Calculated properties

Si3N4 on the polar faces of GaN, N atom (bonded to 3 Si at 1.79 to 1.82 Å; 2.4 Å from the defect's centre; 5.0 Å into the amorphous Si3N4 from the interface at the Ga face (0001) of GaN) at an N vacancy (charge -1; 3.7 Å into the amorphous Si3N4 from the interface at the Ga face (0001) of GaN) in a stack by r²SCAN ΔSCF on HSE06 geometries (remark: atoms' shifts narrowly missed their lab check; one small model of the interface; includes a wider rearrangement of the stack; atoms move off their sites; a lower structure may be missing; includes this model's interface dipole) => core-level N 1s binding-energy shift (relative to the mean line inside the GaN without the defect) -0.17 eV
one additional S atom incorporated in an amorphous WN matrix, in one cell, at the highest saddle of the easiest endless path, with nearby atoms N 2.17, W 2.25, W 2.26, W 2.58, W 2.64, W 2.84 Å away by r²SCAN (remark: a learned potential made the glass) => imaginary vibrational frequency of S in the fixed host (lowest of three modes) 177 cm⁻¹, vibrational frequency of S in the fixed host (middle of three modes) 221 cm⁻¹, vibrational frequency of S in the fixed host (highest of three modes) 523 cm⁻¹
wurtzite AlN [P63mc], Mn on Al's site, charge -1, spin 5/2, about C3v symmetry, nucleus: Al with 4 N at 1.85 to 1.90 Å, 3.09 Å from the atom with the most spin, mean of 3 alike by PBEsol on HSE06 geometries (remark: the isotropic part lacks core polarization) => isotropic ²⁷Al hyperfine coupling a 3.31 MHz, axial ²⁷Al hyperfine coupling b (A∥ = a + 2b) 0.64 MHz
zinc-blende Si<sub>0.5</sub>Ge<sub>0.5</sub> [No. 216], nearest-neighbor H<sub>i</sub>–C<sub>Si</sub> pair, chemically ordered alloy, total spin moment of 1 μ_B in the 0 charge state and 0 μ_B in the -1 charge state, with the -1 state in a metastable geometry by HSE06 (remark: the same atoms are lower as another defect; such barriers missed their lab check, and real ones can be far lower) => classical capture barrier from the configuration-coordinate curves (electron capture at charge 0) 0.00 eV, Marcus capture barrier (electron capture at charge 0) 0.00 eV, Marcus capture barrier (hole capture at charge -1) 0.69 eV
zinc-blende carborundum, Co<sub>C</sub> center, off-site Co (Co_i-vacancy-like), q = +2, total spin moment 1 μ<sub>B</sub> by HSE06 (remark: from a small supercell, whose images affect the defect strongly) => distance from Co to C (the 2 nearest C among the neighbors of Co and of its starting site) 2.09 Å, distance from Co to Si (the 2 nearest Si among the neighbors of Co and of its starting site) 2.14 Å, distance from Co to Si (the 3rd nearest Si among the neighbors of Co and of its starting site) 2.14 Å, distance from Co to C (the 3rd nearest C among the neighbors of Co and of its starting site) 2.14 Å, distance from Co to Si (the 4th nearest Si among the neighbors of Co and of its starting site) 3.36 Å
non-crystalline TeO<sub>2</sub>, reaction Te-O + HF → Te-F + H-O of one molecule with one Te-O bond, for one 2.13 Å Te–O bond chosen for its low-energy transition state, attacked Te coordinated by 4 O, leaving O by 2 Te, Te–O–Te angle 112° by r²SCAN+rVV10 (remark: a learned potential made the glass; the molecule splits at another bond first) => calculated gap of the cell at Γ (in the product) 2.99 eV
CHCHCHC* → CHCHCC* + H* on η2-CuAl(001) (Al/Cu-terminated, axis convention b < c < a) by harmonic transition-state theory on r²SCAN+rVV10//rev-vdW-DF2 (remark: the same calculation in rev-vdW-DF2 missed its lab check on barriers) => log10 of the forward rate constant in s⁻¹ (200 °C) -4.1, log10 of the forward rate constant in s⁻¹ (300 °C) -1.2, log10 of the forward rate constant in s⁻¹ (400 °C) 0.9, log10 of the backward rate constant in s⁻¹ (300 °C, per site at unit coverages) 4.4
reaction Al(C2H5)3* → Al(C2H5)2* + C2H5* on Al-terminated γ-TiAl(110) precovered with 17.5 F per nm², lateral cell area: 1.37 nm² by rev-vdW-DF2 (remark: this method missed its lab check on clean surfaces' barriers; the layer has a lower arrangement that the search missed; the barrier may be too high, as the path starts above the reactants' lowest state; the surface itself rearranges; the search may have missed a lower arrangement of the layer; may include a further rebuilding of the surface; any barrier to entering the layer is left out) => energy of the transition state relative to the gas-phase reactant -0.32 eV
diffusion of the pair of substitutional S and a vacancy on Si sites along the coincidence interface of tetragonal MoSi2(110) with N-terminated TiN(111), matched at 4:9 surface cells, rotated by 0.1°, TiN strained by 0.9% and 0.6% by RPBE (remark: the same calculation in r2SCAN missed its lab check; an idealized interface) => segregation energy from the same defect in bulk MoSi2 (negative if bound) -1.35 eV
H in place of one Rh atom 1.8 Å below the Rh(100) surface, H sits at the side of the vacancy, whose formation is included by rev-vdW-DF2 => height of H above the clean surface's top atoms 0.49 Å, displacement of H from the lattice site 2.32 Å, distance from H to the nearest Rh 1.95 Å, Bader charge of H -0.15 e, largest displacement of a host atom 0.10 Å
monoclinic zirconium(IV) oxide, Rh<sub>Zr</sub> center, charge +1, spin 1, about C1 symmetry, nucleus: O with 1 Rh at 1.91 Å and 2 Zr at 2.13 to 2.14 Å, 1.91 Å from the atom with the most spin, mean of 2 alike by HSE06 => net p spin on the atom (in its PAW sphere) 0.066 electrons
gaseous GaMe(dmae), name: (2-dimethylaminoethoxo)(methyl)gallium by G0W0@ωB97X-D3(BJ)//ωB97X-D3(BJ) (remark: not checked against measurements) => binding energy of occupied level 19 (counted from the highest, with levels of like energy grouped) 16.5 eV, binding energy of occupied level 20 (counted from the highest, with levels of like energy grouped) 17.2 eV, binding energy of occupied level 21 (counted from the highest, with levels of like energy grouped) 19.5 eV, binding energy of occupied level 22 (counted from the highest, with levels of like energy grouped) 21.4 eV, binding energy of occupied level 23 (counted from the highest, with levels of like energy grouped) 21.4 eV, binding energy of occupied level 24 (counted from the highest, with levels of like energy grouped) 23.8 eV
SiO<sub>2</sub> (silicon(IV) oxide) [No. 92], α-cristobalite, shear on (011) along [100], other stresses relaxed by r²SCAN => distance between the Si-O neighbours that the load stretches most (at 38.5% shear strain) 1.648 Å, distance between the Si-O neighbours that the load stretches most (at 42% shear strain) 1.652 Å, distance between the Si-O neighbours that the load stretches most (at 45.5% shear strain) 1.658 Å, distance between the Si-O neighbours that the load stretches most (at 47.2% shear strain) 1.661 Å
clean MgO(100) surface, ordered monolayer of the thiol C4H10S (R-SH → RS* + H*, R = butyl, H* on a surface anion), coverage 4.55 molecules nm⁻², 2 per surface cell by optB88-vdW on rev-vdW-DF2 geometries (remark: this kind of calculation missed its lab check; such changes were mostly too negative; protons moved, so the layer isn't quite the equation's product) => change in work function on coating (the step in the vacuum level, with no band bending) 0.65 eV
V_O–2F complex near the SiO<sub>2</sub>/GaN(1-100) interface, z = 0.7 Å into amorphous SiO<sub>2</sub>, with z = 0 at interface 1 by HSE06 (remark: one site in one model; shallow levels aren't counted) => stable charge with the Fermi level at the VBM of GaN 1 e, stable charge with the Fermi level at the CBM of GaN 0.00 e
rutile tin(IV) oxide [No. 136], nearest-neighbor Zn<sub>Sn</sub>–N<sub>O</sub> pair, minimum-energy configuration at every charge state by r²SCAN (remark: not checked against measurements) => lowest principal value of the elastic dipole (positive if it expands the crystal) (charge +3, Fermi level at the valence band top) 1.5 eV, middle principal value of the elastic dipole (positive if it expands the crystal) (charge +3, Fermi level at the valence band top) 11.0 eV, highest principal value of the elastic dipole (positive if it expands the crystal) (charge +3, Fermi level at the valence band top) 16.7 eV